Simulation summary

DFT (r2SCAN) gives an H atom (of a hydroxyl; nearest O at 0.976 and 2.21 Å; its O has Ga at 1.88 Å (which has 4 O), Zn at 2.09 Å (4 O), Zn at 2.12 Å (5 O)) at interstitial H (charge +1; as a hydroxyl; nearest metals Ga at 2.3 Å, Zn at 2.6 Å, Zn at 2.7 Å, Ga at 2.9 Å and In at 3.1 Å) in low-density a-InGaZnO4 model with ρ = 5.53 g·cm⁻³ (remark: such values missed their lab check, which had only other elements; a learned potential made the glass) a ²H NMR quadrupolar coupling parameter C_Q of 0.266 MHz and a quadrupolar asymmetry of 0.05. PBEsol ΔSCF on r2SCAN+rVV10 geometries predicts that a C atom (in CH3Zn; bonded to 3 H and Zn) of reacted ZnMe2 (split into CH3Zn (on Al and Ni) and CH3 (on Al and Ni)) on clean NiAl(110) surface (surface coverage 1.08 nm⁻²) (remark: not checked against measurements; other products may be lower; the hole is probably overscreened in this small cell) has a core-level C 1s binding-energy shift (relative to C bonded to 3 H and Zn in gaseous ZnMe2, after adding the adsorbate-free surface's work function) of -1.54 eV. HSE06 ΔSCF on r2SCAN+rVV10 geometries gives a C atom (in CH3; bonded to 3 H, and to Al of the surface; one of 2 alike) of reacted AlMe3 (split into CH3Al (on O) and 2 × CH3 (on Al)) on bare, unpassivated (0001) surface of the α polymorph of Al2O3 (surface coverage 0.73 nm⁻²) (remark: not checked against measurements; other products may be lower) a shift in C 1s binding energy from that of C bonded to 3 H and Al in gaseous trimethylaluminum (TMA) of -1.83 eV. ωB97M-V//ωB97X-D3(BJ) gives gaseous CH3CF2CH3 (name: 2,2-difluoropropane) a vertical IE of 12.00 eV and an adiabatic ionization energy of 11.07 eV. rev-vdW-DF2//r2SCAN+rVV10 gives the reaction O-MoOCl3* + H2S → O-MoOCl2(SH)* + HCl (co-reactant's ligand exchange; following O-H* + MoOCl4 → O-MoOCl3* + HCl; the grafted Mo is bonded to one O of the surface) on hydroxylated α-cristobalite SiO2(101) with 4.9 single silanols per nm² (cell cross-section 1.63 nm² parallel to the surface) (remark: r2SCAN+rVV10 missed its lab check on barriers) an activation barrier from the adsorbed state of 0.50 eV, a transition-state energy relative to the separated reactants of 0.05 eV, a reverse reaction barrier relative to the adsorbed product state of 0.12 eV and an overall kinetic barrier for reaction and desorption (largest cumulative climb between any state and a later one) of 0.67 eV. scalar-relativistic r2SCAN gives a free pair of neutral cadmium and iodine atoms (lowest state found, referenced to the free atoms) (remark: not checked against measurements) an interaction potential at an internuclear distance of 2.4 Å of -1.072 eV and an interaction potential at an internuclear distance of 2.6 Å of -1.446 eV. hybrid DFT (HSE06) predicts that a Ga atom (bonded to 4 N at 1.89 to 2.33 Å and 1 H at 1.94 Å; bonded to the added H; 1.7 Å into the Al0.25Ga0.75N from the interface at the N face (000-1) of GaN) at interstitial H (charge +1; 0.2 Å into the GaN from the interface at the N face (000-1) of GaN) in a stack of pseudomorphic Al0.25Ga0.75N/GaN(0001) (remark: one small model of the interface; the alloy is an ordered stand-in) has a gallium partial atomic charge (IAO scheme, ground state) of 0.85 e. TASK gives a Si vacancy near the interface of SiO2 on the polar faces of 4H-SiC (0.7 Å into the 4H-SiC from interface 1, the Si face, (0001), of 4H-SiC against SiO2, at a site bonded to 3 C + 1 O) (remark: one site in one model; the defect moves or rebonds away from this site; includes a wider rearrangement of the stack; its rebonding leaves an atom further out short of a bond; a broken-symmetry spin state; the same calculation in HSE06 missed its lab check) a Hubbard U of the defect level, U_eff, with q = 0 as the middle charge state of -0.57 eV. DFT (r2SCAN) gives C replacing O next to Sc replacing Hf (C_O–Sc_Hf) in monoclinic hafnium oxide (space group #14) (charge +3, at a 3-fold site of O, C1 symmetry, local vibrational mode: the 2nd highest of 3, an asymmetric O-C-O stretch) a fraction of the mode's kinetic energy localized on the defect's C atom of 0.59, a fractional contribution to the kinetic energy of the mode from one oxygen atom located 1.35 Å from the defect carbon of 0.30 and a fractional contribution to the kinetic energy of the mode from one oxygen atom located 1.32 Å from the defect carbon of 0.09. HISS gives the fluorine-on-oxygen substitutional defect in amorphous indium-gallium-zinc oxide (In:Ga:Zn molar ratio of 2:1:2) (parent site O, CN = 3: Ga (1.80 Å), Zn (1.96 Å), In (2.10 Å)) (remark: a learned potential made the glass; not checked against measurements; one site in one model) a reaction energy Er for occupying the vacant O site from ½F2 (charge state going from 0 to +1, electron chemical potential at the CBM, negative if downhill) of -3.82 eV and a reaction energy Er for occupying the vacant O site from ½F2 (charge state going from +2 to +1, electron chemical potential at the CBM, negative if downhill) of -5.18 eV. transition-state theory on RPBE with r2SCAN+rVV10's prefactor gives a single Pt atom adsorbed on a two-monolayer pseudomorphic Pt film on Ru(0001) (remark: not checked against measurements; the added element's arrangement is assumed) a surface-diffusion hop rate per path, lowest-barrier direction, 25 °C of 2.7e+08 s⁻¹, a surface-diffusion hop rate per path, lowest-barrier direction, 100 °C of 1.6e+09 s⁻¹, a surface-diffusion hop rate per path, lowest-barrier direction, 250 °C of 1.2e+10 s⁻¹ and a surface-diffusion hop rate per path, lowest-barrier direction, 400 °C of 3.7e+10 s⁻¹. HSE06 on r2SCAN geometries gives an In atom (bonded to 5 O at 2.05 to 2.28 Å) in amorphous In-Ga-Zn oxide (In:Ga:Zn = 3:1:1) (defect-free, quenched sample 3) (remark: such values missed their lab check, which had only other elements; a learned potential made the glass; the sign means little, as η is near 1) a ¹¹⁵In NMR quadrupolar coupling parameter C_Q of -243 MHz. DD-RSH-CAM gives Cl replacing F (Cl_F) in rutile magnesium fluoride (space group #136) (remark: a further charge may be stable) a lower end of the stable charge-state range of 0.00 e. scalar-relativistic Hartree-Fock predicts that a free pair of neutral phosphorus and mercury atoms (collision treated classically, repulsive wall only, lowest state found, as a function of relative translational energy) (remark: not checked against measurements) has a cross section for momentum transfer at an energy of 100 eV of 4.21 Å², a cross section for momentum transfer at an energy of 300 eV of 2.62 Å², a cross section for momentum transfer at an energy of 1000 eV of 1.40 Å² and a cross section for momentum transfer at an energy of 3000 eV of 0.707 Å². RPBE//rev-vdW-DF2 predicts that dissociation of adsorbed SiH4 into SiH3* and H* on Si-terminated t-MoSi2(112) (tetragonal) (remark: not checked against measurements) has a reaction energy E_rxn, non-interacting separate adsorbates of -1.09 eV. RPBE//rev-vdW-DF2 gives CHCO adsorbed on the Co(0001) surface (remark: the same calculation in rev-vdW-DF2 missed its lab check) a formation energy (gas-phase references: CH4, H2O, H2) of 3.52 eV.